First-principles data

Crystal, Case, Theory, Remark, Result
amorphous SiO2 with 4.1 OH per nm², "etch step (*O)SiF3 + SF4(g) → *OSF3 + SiF4(g) (SF4 breaking the last Si-O back bond; once the site has reacted with 2 HF), at the Si that starts bonded to F at 1.56, F at 1.57, F at 1.57 and O at 1.60 Å, whose 1.60 Å bond breaks, 1.45 nm² cell", HSE06-D3(BJ)//r2SCAN+rVV10 with a ωB97M-V cluster correction, "r2SCAN+rVV10 missed its lab check on barriers; one patch of a glass that a learned potential made; one site of one small amorphous model; the surface is metastable, as it has a lower form", reverse activation energy relative to the adsorbed products 0.20 eV
hydroxylated rutile SnO2(110) at terminal and bridging OH coverages of 4.7 and 4.7 per nm², "reaction O-ZnMe* + H2O → O-Zn(OH)* + CH4 (co-reactant's ligand exchange; following O-H* + ZnMe2 → O-ZnMe* + CH4; the grafted Zn is bonded to one O and one OH of the surface), 1.29 nm² slab cell", HSE06-D3(BJ)//r2SCAN+rVV10, r2SCAN+rVV10 missed its lab check on barriers; other bonds change too; sensitive to the slab's thickness, reverse activation energy from the adsorbed products 1.43 eV
near-interfacial oxygen vacancy in the Al2O3/Al0.25Ga0.75N(0001) system, "1.1 Å into the amorphous Al2O3 from interface 1, the Ga face, (0001), of Al0.25Ga0.75N against Al2O3, total charge 0, reaction: the O vacancy + H2 → 2 H on its cations", r2SCAN+rVV10, one path at one site in one model; a doubtful saddle; no saddle lies above both ends; not checked against measurements, backward barrier 2.13 eV
otherwise clean Si0.5Ge0.5(001)-(2×1) coherently strained to Si (−2.0% strain), "reaction CH2* → CH* + H* (decomposition of an adsorbed fragment; the group's H moves to a surface Ge atom that is bonded to its site) bridging neighbouring atoms of two dimers in one row (Si and Si), 2.36 nm² slab cell", HSE06-D3(BJ)//r2SCAN+rVV10, "r2SCAN+rVV10 missed its lab check on barriers; a state with two lone dangling bonds may have a lower, spin-polarized form; may include a dimer's change of tilt; one random arrangement of the alloy; other bonds change too; the path was followed in a higher electronic state", reverse activation barrier E_a(rev) 1.42 eV
"Si DB backed by three O atoms near the Si0.5Ge0.5(001)/SiO2 interface, Si0.5Ge0.5 strained to Si", "3.6 Å into the amorphous SiO2 from interface 2, total charge 0, reaction: Si-H + NH3 → Si-NH2 + H2", RPBE, one path at one site in one model; the products have a lower arrangement; not checked against measurements, backward barrier 1.51 eV
(0001)-oriented β-Si3N4 capped with Cl and NH at respective areal densities of 6.0 and 6.0 per nm², "etch step (*N)2SiCl2 + HF(g) → (*N)SiCl2F + *NH (HF breaking the Si-N back bond; once the site has reacted with 1 HCl; the site also has a dative bond to *NH2), periodic slab with a lateral area of 1.50 nm²", RPBE//r2SCAN+rVV10, r2SCAN+rVV10 missed its lab check on barriers; a barrierless path may exist; includes the relief of any strain from the step before; other bonds change too, backward barrier 3.01 eV
"near-interface Hf-O bond (regular, non-defective) in the HfO2/GaAs(110) stack", "1.8 Å into the amorphous HfO2 from interface 1, the upper (110) face of GaAs against HfO2, total charge 0, reaction: Hf-O + H2 → Hf-H + H-O", r2SCAN+rVV10, one path at one site in one model; the products have a lower arrangement; not checked against measurements, backward barrier 0.28 eV
a Si dangling bond (backed by three O) near the interface of SiO2 on the polar faces of 4H-SiC, "4.6 Å into the amorphous SiO2 from interface 1, the Si face, (0001), of 4H-SiC against SiO2, total charge +1, reaction: Si-H → bare Si + H on a nearby anion", r2SCAN, one path at one site in one model; the products have a lower arrangement; the same calculation in HSE06 missed its lab check, backward barrier 0.50 eV